DFT results

r2SCAN+rVV10 predicts that the reaction SiCl3* + H* → SiCl2* + HCl(g) (elimination from an adsorbed fragment; the group's Cl leaves with the other site's H) at two bonded surface atoms (Ge-SiCl3 and Ge-H) on H/Ge(110) surface, H-covered everywhere but the reaction site (surface supercell of 1.36 nm²) (remark: a state with two lone dangling bonds may have a lower, spin-polarized form; other bonds change too) has a zero-point correction to the reaction energy (to the separated products) of -0.05 eV.
DFT (r2SCAN) gives interstitial O in Ta2C (space group P-3m1) (most stable site, O next to 4 Ta, O taken from H2O with release of H2) (remark: not checked against measurements) a solution energy (without zero-point energy) of 0.20 eV and a solution energy (with zero-point energy) of 0.02 eV.
DFT (r2SCAN) gives an O atom (bonded to 4 Zn; 2.81 Å from the defect) at an O vacancy (charge +2; the missing O was bonded to 2 Ga and 2 Zn; nearest metals Zn at 2.1 Å, Ga at 2.2 Å, Ga at 2.5 Å, Zn at 2.6 Å and Zn at 3.1 Å) in amorphous gallium-zinc oxide (1:2 Ga:Zn) (remark: not checked against measurements; a learned potential made the glass; includes a lasting rearrangement of the glass; without the cell's charged background, about 0.2 eV higher per unit of positive charge; with the core hole its sign may differ) an initial-state O 1s binding-energy shift (relative to its element's mean in the defect-free film) of 0.60 eV and an initial-state O 1s binding-energy shift (relative to the same atom without the defect) of 0.49 eV.
DFT (r2SCAN) gives an In atom (bonded to 5 O; 3.44 Å from the defect) at an O vacancy holding one H (charge -1; as H on metal; the missing O was bonded to 3 In; nearest metals In at 1.8 Å, In at 2.1 Å, In at 2.4 Å, In at 3.4 Å and In at 3.6 Å) in amorphous indium-zinc oxide (5:1 In:Zn) (remark: such values missed their lab check, which had only other elements; a learned potential made the glass; it may ionize in a larger cell; metals trap two of the electrons, and in HSE06 such forms are almost never as stable as charge +1) a quadrupole coupling C_Q of ¹¹⁵In of -390 MHz and a field-gradient asymmetry η of 0.39.
hybrid DFT (HSE06) gives a defect pair of a phosphorus substitutional on silicon and a hydrogen interstitial (P_Si–H_i) in ZrSiO4 (zirconium(IV) silicate) (space group I41/amd, No. 141) (lowest-energy structure taken separately for each charge) (remark: the pair may not be bound; not checked against measurements) a lowest principal value of the elastic dipole (positive if it expands the crystal) (charge +2, Fermi level at the valence band top) of -1.3 eV, a middle principal value of the elastic dipole (positive if it expands the crystal) (charge +2, Fermi level at the valence band top) of -0.2 eV and a highest principal value of the elastic dipole (positive if it expands the crystal) (charge +2, Fermi level at the valence band top) of 5.5 eV.
DD-r2SCAN predicts that a defect pair of a vacancy on the hafnium sublattice and a vacancy on the oxygen sublattice (V_Hf–V_O) in monoclinic hafnium dioxide (on O bonded to 3 Hf at 2.08 Å on average, magnetization 1 μB per cell at charge +1 and 0 μB per cell at charge 0) (remark: such values missed their lab check) has an emission width at 0 K (electron capture at charge +1) of 0.51 eV.
HSE06 on r2SCAN geometries gives an O atom (neighbours Zn at 1.94 Å (which has 5 O), Zn at 2.01 Å (4 O), In at 2.21 Å (6 O), In at 2.21 Å (5 O); 3.73 Å from the defect) at an O vacancy (charge 0; the missing O was bonded to 1 Ga and 3 Zn; nearest metals Ga at 1.6 Å, Zn at 1.7 Å, Zn at 1.9 Å, Zn at 2.4 Å and Zn at 3.4 Å) in amorphous In-Ga-Zn oxide (In:Ga:Zn = 2:1:3) (remark: such values missed their lab check; a learned potential made the glass; the sign means little, as η is near 1) a quadrupole coupling C_Q of ¹⁷O of 2.15 MHz and a field-gradient asymmetry η of 0.87.
r2SCAN+rVV10//rev-vdW-DF2 predicts that N2_ads → 2 N_ads on Rh(211) (NH precoverage = 9.4 nm⁻²) (A = 1.07 nm²) (remark: the same calculation in rev-vdW-DF2 missed its lab check on clean surfaces' barriers; the barrier may be too high, as the path starts above the reactants' lowest state; the layer rearranges into a higher form than its reference, and a lower one may exist; the slab's lower magnetic state isn't used) has an activation barrier from the adsorbed reactant of 2.78 eV, an energy of the transition state relative to the gas-phase reactant of 2.42 eV and an energy of the transition state less that on the clean surface, both relative to the gas of 2.23 eV.